Calculated properties

amorphous InGaZnO4, In atom (with a share of the trapped electrons; neighbours O at 2.15, 2.20 and 2.22 Å; nearest metal In at 2.85 Å; 2.95 Å from the defect) at interstitial H (charge -1; as a hydroxyl; nearest metals Ga at 2.7 Å, In at 2.8 Å, In at 2.8 Å, Zn at 2.9 Å and In at 2.9 Å) | r²SCAN ΔSCF (remark: not checked against measurements; a learned potential made the glass; it may ionize in a larger cell; metals trap two of the electrons, and in HSE06 such forms are almost never as stable as charge +1; without the cell's charged background, about 0.2 eV higher per unit of positive charge) | ΔBE(In 3d) relative to the In mean in the defect-free film: -0.84 eV